crystal  space group  system  functional  remark  E_surf [J/m²]
zinc-blende AlP  F-43m  (110) surface, 9.7 Å film  DFT (LDA)  doubtful: it includes the strain energy of another functional's geometry  1.1
PtNiGeSi  Pmn2₁  (100)-oriented surface, 3.6 Å thin film  SevenNet-0 (machine-learned potential)  -  1.0
Si₃C₂Ge  C222₁  (110)-oriented surface, 13.6 Å thin film  DFT-PBEsol  -  1.4
TaGe₂Sb  R3m  (112̄0)-oriented surface, 7.3 Å thin film  DFT-r2SCAN  doubtful: it includes the strain energy of another functional's geometry  0.7
wurtzite cadmium selenide  -  (101̄0)-oriented surface, 14.9 Å thin film  PET-OMat-S (machine-learned potential)  -  0.2
dibarium nitride  R3̄m  (101̄1)-oriented surface, 10.1 Å thin film  WC  doubtful: it includes the strain energy of another functional's geometry  0.3
In₂NP  P3m1  (112̄0)-oriented surface, 5.7 Å thin film  PET-OMAD-S (machine-learned potential)  -  0.7
MnP-type nickel monosilicide  Pnma  (001)-oriented surface, 8.5 Å thin film  DFT-PBE  -  1.9